At the MS-B86bl level, TiRh7 [No. 225] (remark: doubtful: the k-mesh, or the interpolation on it, may be too coarse) shows a density of states within about 0.2 eV of the Fermi level of 0.818 states/eV per atom.

At the DFT (LDA) level, ZnHf4In5 [No. 123] shows a density of states within about 0.2 eV of the Fermi level of 0.551 states/eV per atom.

According to DFT (PBEsol), Co2Pt2Ni3 [No. 160] has a density of states within about 0.2 eV of the Fermi level of 1.262 states/eV per atom, a spin polarisation near the Fermi level of -71.50 % and a largest spin moment on one atom of 1.796 μB.

At the rev-vdW-DF2 level, CuSiS2Se [No. 12] (ε_biax = +3.6% in the (001) plane, all other strains zero) shows a density of states within about 0.2 eV of the Fermi level of 0.647 states/eV per atom, an energy relative to the unstrained cell of 15.24 meV/atom and a mean in-plane stress, positive in tension of 3.050 GPa.

At the DFT (r2SCAN) level, Cu2CrGeSe4 [No. 121] (+3% (001) biaxial strain) shows a density of states within about 0.2 eV of the Fermi level of 0.224 states/eV per atom, a spin polarisation near the Fermi level of 99.37 % and a largest spin moment on one atom of 3.746 μB.

At the HSEsol level, CoSi2 [No. 140] shows a density of states within about 0.2 eV of the Fermi level of 0.232 states/eV per atom.

At the DFT (r2SCAN) level, NiPtSi2 [No. 26] shows a density of states within about 0.2 eV of the Fermi level of 0.220 states/eV per atom, a shear modulus (Hill average) of 94.73 GPa, a Young's modulus (Hill average) of 242.9 GPa, a Poisson's ratio (Hill average) of 0.282, a longitudinal speed of sound in a polycrystal of 5.715 km/s and a transverse speed of sound in a polycrystal of 3.148 km/s.

According to OFR2, TiPt2Al4 [No. 166] (+1.5% (11-20) biaxial strain) has a density of states within about 0.2 eV of the Fermi level of 0.489 states/eV per atom, a spin polarisation near the Fermi level of 58.40 % and a largest spin moment on one atom of 0.668 μB.